At the transition-state theory on rev-vdW-DF2//r2SCAN+rVV10 level, the reaction Ru(dmbd)(CO)3 → Ru(dmbd)(CO)3* (between the inhibitors; Ru(dmbd)(CO)3 = tricarbonyl(2,3-dimethylbutadiene)ruthenium) at a full inhibitor layer of aniline (bound by aniline → C6H6N* + ½ H2; 1.9 per nm²) on bare ruthenium(0001) (cell footprint 1.57 nm², gas pressure set to 10 Pa) (remark: not checked against measurements; from a constrained structure, not a true saddle; the top may be a constrained point on the way into the layer; with estimated vibrations) shows a log10(k/s⁻¹) from the adsorbed state at 250 °C of 7.3. At the transition-state theory on ωB97M-V//r2SCAN+rVV10 level, the reaction Ru(EtCp)* + H2 → RuH* + EtCpH on methylated amorphous SiO2 (a model of SiOCH), with 2.8 Si-CH3 and 1.4 OH per nm², carrying the product of O-H* + Ru(EtCp)(dmpd) → O-Ru(EtCp)* + Hdmpd (cell footprint 1.45 nm², gas pressure set to 10 Pa) (remark: not checked against measurements; from a constrained structure, not a true saddle; one patch of a glass that a learned potential made; the precursor's own reaction is doubtful; the slab may have a lower form; with estimated vibrations) shows a log10(k/s⁻¹) from the adsorbed state at 250 °C of 4.5. At the transition-state theory on HSE06-D3(BJ)//r2SCAN+rVV10 level, the reaction Ru(tmm)(CO)3 → Ru(tmm)(CO)2* + CO (Ru(tmm)(CO)3 = tricarbonyl(trimethylenemethane)ruthenium) at a full inhibitor layer of benzoic acid (bound by PhCOOH + NH2* → C7H5O2* + NH3; 4.3 per nm²) on a-Si$_{3}$N$_{4}$ with 4.3 NH$_{2}$/nm² and 4.3 NH/nm² (cell footprint 1.16 nm², gas pressure set to 10 Pa) (remark: not checked against measurements; from a constrained structure, not a true saddle; its edge-sharing tetrahedra may be unusually reactive; one patch of a glass that a learned potential made; the slab has a lower form; with estimated vibrations) shows a log10(k/s⁻¹) from the adsorbed state at 250 °C of -39.9. At the transition-state theory on rev-vdW-DF2//r2SCAN+rVV10 level, the reaction Mo(cht)(CO)2* + H2 → MoH(CO)2(cht·H)* on amorphous Al2O3 with 7.2 OH per nm², carrying the product of Mo(cht)(CO)3 → Mo(cht)(CO)2* + CO (cell footprint 1.11 nm², gas pressure set to 10 Pa) (remark: not checked against measurements; a higher saddle may lie on the way; one patch of a glass that a learned potential made; the slab has a lower form; with estimated vibrations) shows a log10(k/s⁻¹) from the adsorbed state at 250 °C of 0.6.